Calculations on a random distribution of Zn on the Si sublattice of nickel monosilicide (space group Pnma) (24% of Si sites, equivalent to 12.0 per 100 total lattice sites) with r²SCAN on PBEsol geometries (remark: a cell changed shape, which a film might not allow) yield an approximate Ni share of the projected DOS at the Fermi level of 84 %, an approximate Si share of the projected DOS at the Fermi level of 11 % and an approximate Zn share of the projected DOS at the Fermi level of 5 %.